Simulation summary

Within r2SCAN, Si substituting for Sb in Rb3Na2AuSb2 (R-3m) (1 in 8) is found to have a net spin magnetisation per cell of 1 μB and a largest atomic spin magnetic moment of 0.220 μB.
Br substituting for O (site 3 of 4) in CaAl2O4 (P21/m) (1 in 16) was studied in LDA, where its net spin magnetisation per cell equals 1 μB and its largest atomic spin magnetic moment equals 0.231 μB.
Within HSEsol, Gd substituting for Sr in SrCuO2 (Cmcm) (1 in 8) is found to have a net spin magnetisation per cell of 10 μB and a largest atomic spin magnetic moment of 6.926 μB.
Within r2SCAN, silicon substituting for phosphorus in monazite-type BiPO4 (P21/c) (1 in 4) is found to have a net spin magnetisation per cell of 0.998 μB and a largest atomic spin magnetic moment of 0.199 μB.
Within PBEsol, nitrogen substituting for oxygen (site 4 of 4) in GdBiO3 (Cm) (8.33% N) is found to have a net spin magnetisation per cell of 29 μB and a largest atomic spin magnetic moment of 6.845 μB.
Within AM05, a neutral vacancy on the cesium sublattice in CsPbIrH6 (P3m1) (72-atom cell) is found to have a net spin magnetisation per cell of 1 μB and a largest atomic spin magnetic moment of 0.163 μB.
Within optB88-vdW, bismuth substituting for tungsten in SrWO4 (C2/c) (1 in 4) is found to have a net spin magnetisation per cell of 1.001 μB and a largest atomic spin magnetic moment of 0.192 μB.
N substituting for O (site 2 of 4) in TeSO4 (Cc) (1 in 16) was studied in PBEsol, where its net spin magnetisation per cell equals 1 μB and its largest atomic spin magnetic moment equals 0.174 μB.
Within PBEsol, titanium substituting for tantalum in M'-GdTaO4 (12.5% Ti) is found to have a net spin magnetisation per cell of 55 μB and a largest atomic spin magnetic moment of 6.858 μB.
Within r2SCAN, a neutral vacancy on the nitrogen sublattice (site 2 of 2) in Al4N3P (Cmc21) (48-atom cell) is found to have a net spin magnetisation per cell of 1 μB and a largest atomic spin magnetic moment of 0.054 μB.
A neutral N interstitial in cubic Hf3N4 (I-43d) (28-atom cell) was studied in PBEsol, where its net spin magnetisation per cell equals 1 μB and its largest atomic spin magnetic moment equals 0.208 μB.
Lithium substituting for silicon in tetragonal SiS2 (I-42d) (1 in 8) was studied in PBEsol, where its net spin magnetisation per cell equals 1 μB and its largest atomic spin magnetic moment equals 0.252 μB.
Within v2-sregTM, phosphorus substituting for oxygen (site 3 of 4) in hexagonal YInO3 (P63cm) (1 in 18) is found to have a net spin magnetisation per cell of 1.061 μB and a largest atomic spin magnetic moment of 0.312 μB.
Within PBEsol+D3(BJ), antimony substituting for sulfur (site 1 of 3) in Zn8S3Se4Te (Pm) (1 in 6) (remark: doubtful) is found to have a net spin magnetisation per cell of 0.448 μB and a largest atomic spin magnetic moment of 0.172 μB.
A neutral copper interstitial defect in In6ReO12 (R-3) (38-atom cell) was studied in r2SCAN, where its net spin magnetisation per cell equals 2.995 μB.
A neutral vacancy on the selenium sublattice in MnNiSe2O8 (P-3m1) (36-atom cell) was studied in r2SCAN (remark: not the ground state; doubtful), where its net spin magnetisation per cell equals 15 μB.
A neutral vacancy on the indium sublattice (site 6 of 7) in In7As3Sb4 (Cm) (42-atom cell) was studied in PBEsol (remark: doubtful), where its net spin magnetisation per cell equals 0.143 μB and its largest atomic spin magnetic moment equals 0.015 μB.
Fluorine substituting for oxygen (site 4 of 4) in Cu3Nb2O8 (P-1) (1 in 16) was studied in r²SCAN+rVV10 (remark: not the ground state), where its net spin magnetisation per cell equals 5 μB and its largest atomic spin magnetic moment equals 0.669 μB.
A neutral vacancy on the phosphorus sublattice in RbKAgP (P21/m) (32-atom cell) was studied in r2SCAN (remark: doubtful: the moment doesn't fit the electron count, so bands are partly filled on this k-mesh), where its net spin magnetisation per cell equals 0.585 μB and its largest atomic spin magnetic moment equals 0.023 μB.
Within r²SCAN+rVV10, phosphorus substituting for selenium (site 2 of 2) in SeO2 (Pmc21) (1 in 8) (remark: doubtful: the cell isn't fully relaxed) is found to have a net spin magnetisation per cell of 1 μB and a largest atomic spin magnetic moment of 0.138 μB.
A neutral V vacancy (6-fold site) in V3Ni4Si4 (Immm) (33-atom cell) was studied in r2SCAN (remark: doubtful), where its net spin magnetisation per cell equals 8.873 μB.
Within LDA, arsenic substituting for tellurium in cubic antiperovskite Na3TeH (1 in 8) is found to have a net spin magnetisation per cell of 1 μB and a largest atomic spin magnetic moment of 0.759 μB.
Within Hartree-Fock, bismuth substituting for lead (6-fold site) in red lead (Pb3O4) (1 in 12) (remark: doubtful: a hybrid seldom loses a moment, so this one has probably kept a false state from its start) is found to have a net spin magnetisation per cell of 0.000 μB and a largest atomic spin magnetic moment of 0.000 μB.
Within PBEsol, vanadium substituting for zinc in ordered Hg0.75Zn0.25Te (R3m) (1 in 4) is found to have a net spin magnetisation per cell of 2.926 μB and a largest atomic spin magnetic moment of 2.414 μB.